Computed values

| Crystal | Symmetry | System | Theory | Remark | Result | experimental value |
|---|---|---|---|---|---|---|
| Mn21C6As2 | Fm-3m | - | DFT-PBE | - | net moment 0.66 μB per atom | - |
| SiGe5P8 | Cc | - | DFT-PBEsol | - | volume 20.8 Å³ per atom | - |
| Sc2GaN3 | Immm | under uniaxial strain of +1.2% in the [100] direction | DFT-PBEsol | - | lowest optical phonon at the zone centre (negative if imaginary) 109.8 cm⁻¹ | - |
| TiO2 | P6_222 | - | DFT (LDA) | - | mean electron mass 1.13 electron masses | TiO2 (anatase, I41/amd): electron mass = 1 m_e (approximate) |
| LaAsAl2O6 | R32 | - | MACE-MPA-0 (machine-learned potential) | - | volume 10.7 Å³ per atom | - |
| WSTe | P-6m2 | lattice fixed to that of ReSTe | DFT-r2SCAN | doubtful: the gap is so narrow that the bands may be crossed or inverted | computed smallest direct gap 0.167 eV | - |
| Ba2AlNbO6 | Fm-3m | - | DFT-PBEsol | - | bulk modulus 174 GPa | - |
| LiGaS2 | P3m1 | - | DFT-PBEsol | - | lattice constant a 3.768 Å; lattice constant c 6.395 Å; density 2.973 g/cm³ | LiGaS2 (Pna21): density = 2.94 g/cm³ (calculated X-ray density) |
| Sr2HfZrN4 | C2/m | under uniaxial strain of +3% in the [100] direction | HSE06@PBE | - | computed smallest direct gap 1.580 eV | - |
| SnSi4Ge5 | I-4m2 | - | r2SCAN+SOC | doubtful: it includes the strain energy of another functional's geometry | energy of formation 0.05 eV per atom | - |
| MnPtNi6 | P4/mmm | - | rSCAN | - | net moment 1.07 μB per atom | - |
| Co3Cu3Sb2 | P4mm | - | DFT-PBEsol | - | volume 13.1 Å³ per atom | - |